Computed values

Crystal, Case, Theory, Remark, n-type Schottky barrier height [eV], Valence-band Schottky barrier [eV]
substitutional Pt on the Ti site at the C49-TiSi2(010)/Si(001) interface, 1.69×10¹⁴/cm², r²SCAN, another sort of site lies lower; an idealized interface; this method failed its lab check, 0.55, 0.23